TiRuNiGa [#99] / PBEsol / calculated energy band gap 0.00 eV
PdAl [R-3m], on the lattice of AuAl / PBEsol+SOC / calculated energy band gap 0.00 eV